Simulation summary

compound; system; theory; remark; Ti 2p3/2 core-level shift with respect to the substrate line [eV]
(111)-oriented TiN with one NH on every N site of the next growth layer; "Ti atom (in C7H13N2Ti; bonded to 2 N and 5 C, and to N of the surface) of the adsorbed product of the step N-Ti(C5H5)(NMe2)2* + NH3 → N-Ti(C5H5)(NH2)(NMe2)* + HNMe2 (earlier: TiCp(NMe2)3 binds at N-H and loses NMe2 as HNMe2), coverage 1.08 per nm²"; PBEsol ΔSCF on r2SCAN+rVV10 geometries; "its lab check passed, but had no case like this; an idealized termination; the product may have lower forms; less sure for a transition metal in a compound"; 0.86
hydroxylated anatase TiO2(001) at a terminal OH coverage of 4.7 nm⁻²; "surface Ti atom (bonded to 6 O; 1.5 Å below the adsorbate-free surface's top heavy atom) beside reacted SiH2I2 (split into H2ISi (on O) and I (on Ti)), coverage 0.78 per nm²"; HSE06 ΔSCF on r2SCAN+rVV10 geometries; "its lab check passed, but had no case like this; the real surface's full reconstruction is left out; other products may be lower; less sure, as electrons probably drifted into a level that the hole pulls down; less sure for a transition metal in a compound"; -0.73